Simulation summary

compound  case  method  remark  depth of E$_{F}$ below the valence-band edge for rigid undoped-host bands with the same hole count [eV]  density of states at E$_{F}$ with the host bands unperturbed and E$_{F}$ shifted to give the same hole concentration [per eV per cm³]
AlAs:Si (F-43m, [Si] = 1.4×10²¹ cm⁻³, 6.25% of the As sublattice)  neutral dopants in a periodic supercell, undoped r2SCAN lattice parameters, without SOC  HSE06 on r2SCAN geometries  not checked against measurements  0.238  8.6e+21